Computed values

[PBEsol] TaNbO5(010) (P2_1/m, no. 11), 9.6 Å film: surface energy = 0.80 J/m2